DFT results

- pristine Mo(110), reaction toluidine → C7H8N* + H* (by N-H scission; toluidine = p-toluidine), at a gas pressure of 10 Pa, in a 1.12 nm² simulation cell: transition-state theory on optB88-vdW//r2SCAN+rVV10 (remark: r2SCAN+rVV10 missed its lab check on sticking probabilities; assumes that the H is carried off; with estimated vibrations) log10 of net reaction events per site per second at 150 °C, disregarding competing reactions 3.4, log10 of net reaction events per site per second at 250 °C, disregarding competing reactions 4.3, log10 of net reaction events per site per second at 350 °C, disregarding competing reactions 4.3, log10 of net reaction events per site per second at 450 °C, disregarding competing reactions 4.3
- bare Cu(111) surface, C atom (bonded to 3 H and C) of intact adsorbed BuOH, adsorbate coverage of 1.14 per nm²: PBEsol ΔSCF on r2SCAN+rVV10 geometries (remark: not checked against measurements; the hole is probably overscreened in this small cell) core-level C 1s binding-energy shift (relative to C bonded to 3 H and C in gaseous BuOH, after adding the adsorbate-free surface's work function) -0.98 eV